DFT results

[r2SCAN] melt-quenched amorphous InGaZnO4 (quench rate 270 K/ps), O atom (neighbours Ga at 1.83 Å (which has 4 O), Zn at 1.83 Å (3 O), Zn at 1.94 Å (4 O); 2.72 Å from the defect) at an O vacancy holding one H (charge -1; as H on metal; the missing O was bonded to 1 In, 1 Ga and 2 Zn; nearest metals Ga at 1.9 Å, Zn at 2.4 Å, Zn at 2.5 Å, In at 2.9 Å and Ga at 3.4 Å) (remark: such values missed their lab check; a learned potential made the glass; it may ionize in a larger cell; metals trap two of the electrons, and in HSE06 such forms are almost never as stable as charge +1): NQCC C_Q for ¹⁷O = 4.31 MHz, electric field gradient asymmetry parameter = 0.48